Calculated properties

Within r2SCAN+rVV10, the reaction OH* + aniline → NHPh* + H2O (surface group's replacement) on hexagonal wurtzite ZnO(0001) surface hydroxylated with 5.6 bridge-bonded OH per nm² (cell cross-section 1.08 nm² parallel to the surface) (remark: not checked against measurements; a more strongly bound state lies off this path; the polar slab has an unscreened field; the product isn't quite the equation's) is found to have an activation barrier (from the adsorbed state) of 0.24 eV and an overall barrier (largest rise from any state to a later one, desorption included) of 1.60 eV.

Within hybrid DFT (HSE06), interstitial Ar in t-O2Zr (remark: a lower state may be missing; the carriers may be the host's own; a charge may not be stable; a further charge may be stable; this method missed its lab check) is found to have a lowest stable charge of -1 e.